The (110) surface of HfSiO4 in I41/amd (9.4 Å film) was studied in DFT-PBE, where its ionization potential equals 7.88 eV.

In₃P₂As in I-4m2 was studied in DFT-PBE, where its lowest optical phonon at the zone centre (negative if imaginary) equals 54.63 cm⁻¹.

Within DFT-PBE, a Hg-on-Ga substitution (Hg(Ga)) (site 1 of 2) in ordered In₀.₅Ga₀.₅As in Amm2 (1-in-8 replacement) is found to have a lattice constant a of 4.219 Å, a lattice constant b of 16.93 Å, a lattice constant c of 12.05 Å, a mean distance from the doped site to its 4 nearest neighbours of 2.644 Å and a change in volume per atom of 1.257 %.

Within DFT-PBEsol, the TiHfCN(11-20) surface in R3m (9.4 Å slab) is found to have a work function of 3.39 eV.

Within DFT-r2SCAN, the Ga₃NAs₂(100) surface in Imm2 (5.7 Å slab) is found to have a calculated band gap of 1.01 eV.

Within MACE-MPA-0+D3(BJ) (machine-learned potential), ordered InSe₀.₅S₀.₅ in R3m is found to have a volume of 28.7 Å³ per atom.

Within DFT-r2SCAN, the ordered Mg₀.₂Zn₀.₈O(110) surface in I4/mmm (4.3 Å slab) is found to have a mean distance to the nearest neighbour of 2.109 Å, a distance between the film's outermost nuclei of 2.201 Å and a shortest distance between two atoms of 2.083 Å.

Within SCAN, a Zn-on-Ni substitution (Zn(Ni)) (site 1 of 3) in Fe₃Co₂Ni₃ in P-4m2 (16.7% Zn substitution) is found to have a density of states within about 0.4 eV of the Fermi level of 0.578 states/eV per atom, a spin polarisation near the Fermi level of -52.65 %, a net spin moment of the cell of 26.93 μB and a largest spin moment on one atom of 2.902 μB.

A sheet of WSSe in R3m (3 layers) was studied in DFT (LDA) (remark: doubtful), where its ionization potential equals 4.08 eV.

Within PBE+D3(BJ), a Cd-on-Sb substitution (Cd(Sb)) (3-fold site) in Sb₂SSeI₂ in Pmn2₁ (1-in-8 replacement) is found to have a calculated widest gap near the Fermi level of 1.453 eV and a calculated gap between filled and empty levels of 0.000 eV.

A Ta-on-Mo substitution (Ta(Mo)) in sodium molybdate in Fd-3m (1-in-8 replacement) was studied in SCAN, where its net spin moment of the cell equals 1 μB and its largest spin moment on one atom equals 0.199 μB.

Within MACE-MPA-0 (machine-learned potential), a neutral Pt-on-Si antisite (4-fold site) in Pt2Si3 in P63/mmc (30-atom cell, Si-rich) is found to have a formation energy of 1.71 eV.

Within PBE+D3(BJ), the 4H-silicon carbide(10-10) surface (5.3 Å slab, dangling bonds saturated with H) is found to have an ionization potential of 4.98 eV.

Within DFT-PBE, a neutral Si vacancy (site 4 of 4) in SiGe in P1 (32-atom cell) is found to have a mean outward shift of the defect site's first shell of neighbours of -0.129 Å and a largest shift of a host atom of 0.454 Å.

Within RPBE+D3, a nanosheet of Bi₂SSeTe in R3m (2L) (remark: doubtful) is found to have an electron affinity of 5.29 eV.

A neutral missing Cu atom (v(Cu)) in cuprite (cuprous oxide) (24-atom host supercell, Cu-rich regime) was studied in SevenNet-l3i5 (machine-learned potential), where its formation energy equals 0.47 eV.

the TiMo₃N₂(100) surface in Imm2 (6.4 Å slab) was studied in DFT-PBE, where its surface energy equals 2.08 J/m².

Ti substituting for Bi in Bi2O2Se in I4/mmm (1 in 10) was studied in DFT-PBE (remark: doubtful), where its net spin moment of the cell equals 0.927 μB.

Within DFT-PBEsol, Al₂BAs₃ in P3m1 is found to have a lattice constant a of 3.801 Å, a lattice constant c of 9.510 Å, a density of 4.040 g/cm³, a mean distance to the nearest neighbour of 2.267 Å and a shortest distance between two atoms of 2.073 Å.

The (111) surface of L12 Fe3Ga in Pm-3m (8.4 Å film) was studied in DFT-PBE, where its density of states within about 0.2 eV of the Fermi level equals 0.886 states/eV per atom and its largest spin moment on one atom equals 2.587 μB.

The (10-10) surface of Ni2Ge in P63/mmc (10.3 Å film) was studied in DFT-PBEsol, where its density of states within about 0.2 eV of the Fermi level equals 0.635 states/eV per atom.

A slab model of the (110) surface of indium (thickness of about 13 Å, with substitution of the outermost In by W) was studied in DFT-r2SCAN, where its work function equals 5.17 eV.

the TiMoPt₂Ni₂(010) surface in Cm (8.2 Å slab) was studied in DFT-r2SCAN, where its work function equals 4.38 eV.

the magnesium metasilicate perovskite(100) surface (7.4 Å slab) was studied in DFT-PBEsol, where its ionization potential equals 6.46 eV.